DFT results

Ti₃VAl₂N₂ (space group P3̄m1, No. 164) by PET-OMat-S (machine-learned potential) => energy of formation -1.11 eV per atom
Co₄RhAl₅ (space group P4/mmm, No. 123) by PBEsol => energy of formation -0.71 eV per atom